According to HSE06 hybrid DFT, Hf6CuZn5(001) (Immm, no. 71) (thickness t = 13.8 Å) has a DOS near E_F (about ±0.2 eV) of 0.541 states/eV per atom.
At the MACE-MPA-0 (machine-learned potential) level, a neutral N interstitial in LaZrN2 (R-3m) (28-atom cell, from the pure elements) shows a formation energy E_f of 2.22 eV.
According to HSE12, Cd2GeSe4 (I-4) has a computed maximum gap around the Fermi energy of 2.204 eV and a computed gap between the highest occupied and lowest unoccupied levels of 2.204 eV.
At the vdW-DF-cx level, a neutral vacant gold site (VAu) in Sc3AuO (I4/mcm, no. 140) (30-site supercell) shows a DOS near E_F (about ±0.4 eV) of 0.605 states/eV per atom.
At the HSE06+D3 level, an ultrathin sheet of BaSe2O5 (C2/c, no. 15) (1-layer slab) shows an E_vac − E_VBM of 7.20 eV.
At the DFT (PBEsol) level, Ti4MnSe8(001) (F-43m, no. 216) (thickness t = 10.4 Å) shows a mean nearest-neighbour distance of 2.442 Å, a vertical distance between the film's topmost and bottommost nuclei of 8.373 Å and a separation of the closest pair of atoms of 2.366 Å.
At the SOGGA11 level, Sc8Hf2Zr (P-1) shows a DOS near E_F (about ±0.4 eV) of 1.584 states/eV per atom.
According to DD-RSH-CAM, c-Hf3N4 has a computed maximum gap around the Fermi energy of 1.874 eV and a computed gap between the highest occupied and lowest unoccupied levels of 1.874 eV. In experiments on it, the band gap is 1.8 eV (cubic Th3P4 type, nearly direct; spectroscopy combined with theory, soft X-ray spectroscopy).
At the r2SCAN meta-GGA level, magnesium-site lithium (LiMg) in MgScZnIn (F-43m, no. 216) (substitution level 1/8) shows a cell parameter a of 6.814 Å, a ⟨d⟩ from the doped site to its 8 NNs of 2.874 Å and a relative change in volume per atom of -0.626 %.
At the B1WC level, rubidium-site barium (BaRb) in Rb2NiBr5 (I4mm, no. 107) (substitution level 1/8) shows a net spin magnetic moment per cell of 5 Bohr magnetons and a maximum atom-resolved spin moment of 1.302 Bohr magnetons.
At the DFT (PBEsol) level, rhombohedral KO3I(11-20) (R3m, no. 160) (thickness t = 6.2 Å) shows an electron affinity χ of 2.96 eV.
At the r2SCAN meta-GGA level, Zr2CoSi2 (C2/m, no. 12) shows a cell parameter a of 9.917 Å, a unit cell dimension b of 3.870 Å, a lattice constant c of 9.440 Å, a mass density of 6.217 g/cm³, a mean nearest-neighbour distance of 2.464 Å and a cell angle beta (conventional cell) of 118.7 degrees.